DFT results

Compound	Symmetry	Theory	Mixing enthalpy with respect to P4/mmm NaAgC₂ and P4/mmm NaAuC₂ [meV per atom]
monoclinic Na₃AgAu₂C₆	C2/m	optB86b-vdW	-1.957